We ran r2SCAN+rVV10 on tetragonal YSi2(001) on top of tetragonal ZrO2(001) and found that its shortest distance across is 1.77 Å and its interface dipole is 0.31 eV.

We ran r2SCAN+rVV10 on monolayer GaTe on HfN(100) and found that its unrelaxed work of separation is 1.089 J/m², its spacing is 3.01 Å, its work function of the contact is 2.285 eV and its change of vacuum level on adding the sheet is 1.690 eV.